Computed values

Within r2SCAN, Ti5Ga2C3 (R-3m) is found to have a total magnetic moment per atom of 0.0 μB per atom. HfTeSe (P3m1) was studied in r²SCAN+rVV10, where its B0 equals 31 GPa. Within r²SCAN+rVV10, CuAuIn2Te2Se2 (C2) is found to have a calculated band gap of 0.0 eV. Within DFT (r²SCAN), Rb2NaMnF6 (I4/mmm) (start: r²SCAN) is found to have a r2SCAN mean-field band gap underlying one-shot GW of 1.07 eV. Cd2ZnTe3 (Cc) was studied in r2SCAN, where its crystallographic density Dx equals 5.67 g/cm³, its E_compound − E_competing phases equals 5 meV per atom and its cohesive energy of the solid equals 2.30 eV per atom. Within G0W0 with the Bethe-Salpeter equation (from r²SCAN), Ti2Sn3O10 (Cmm2) is found to have a calculated optical band gap (G0W0-BSE) of 3.37 eV, an energy of the lowest-lying direct excitonic state at the G₀W₀+BSE level of 3.37 eV and a calculated excitonic binding energy entering the optical bandgap of 0.51 eV. ZnSnSbAs (Cc) was studied in r²SCAN+rVV10, where its BTE-calculated LTC along the a axis at 300 K using r2SCAN equals 11.85 W/m·K, its BTE-calculated b-direction phonon thermal conductivity κph at 300 K in r2SCAN equals 11.43 W/m·K, its c-axis κ_lat at 300 K from first-principles Boltzmann transport (r²SCAN) equals 12.29 W/m·K, its phonon MFP at 50% of cumulative κL at 300 K from the Boltzmann transport equation with r2SCAN equals 232.2 nm, its isotropic average of the lattice thermal conductivity tensor at 300 K without isotopic disorder (phonon Boltzmann equation, r2SCAN meta-GGA) equals 12.21 W/m·K and its r2SCAN BTE 4ph share of heat-carrying phonon scattering at T = 300 K equals 10.2 %. The (102) surface of In2PbTe (I-42d) was studied in r²SCAN+rVV10, where its specific surface energy equals 0.4 J/m2. Ba4Ge2Te5Se3 (P1) was studied in HSE06, where its calculated band gap equals 1.5 eV. Within Boltzmann equation in r²SCAN+U, with Zr's mass set to 31, ZrVO4 (P2/c) (temperature: 600, mass of: Zr, mass: 31.0) is found to have a r2SCAN+U BTE mode-averaged phonon linewidth normalized by frequency at 600 K with mass substitution on one element of 3.63 %, a κC/(κP + κC) at T = 600 K (phonon BTE, r2SCAN+U, mass substitution on one element) of 19.42 %, a four-phonon scattering fraction for heat-carrying phonons at 600 K (BTE, r2SCAN+U, one element's mass changed) of 8.0 % and a κ-weighted median phonon MFP at 600 K with mass substitution on one element (Boltzmann transport, r2SCAN with Hubbard U) of 6.9 nm. Within MPB, on r²SCAN with the gap of HSE06, ilmenite sodium metabismuthate is found to have a lower wavelength bound of a waveguide's anomalous-dispersion regime of 840 nm. CeHf3O8 (P1) was studied in DD-r²SCANH with spin-orbit coupling, where its lowest direct band-to-band transition energy minus band gap in DD-r2SCANH equals 0.05 eV. Zn5In2Te8 (I-4m2) was studied in derived from AMSET without the carriers' screening of phonons (r²SCAN's bands fitted to HSE06's, with spin-orbit coupling), and from the phonons' Boltzmann equation (r²SCAN+rVV10), where its n-type zT_max at 900 K with κ_lat extrapolated from 300 K equals 0.568. Within r2SCAN, defect chalcopyrite cadmium indium telluride is found to have a B0 of 25 GPa. The (01-15) surface of Al2Hf5N3 (R-3m) was studied in r2SCAN, where its vacuum work function equals 3.7 eV. Cu2Ga2Te3S (C2) was studied in r2SCAN, where its lattice thermal conductivity along the most conductive direction at 300 K (BTE, r2SCAN) equals 7.52 W/m·K.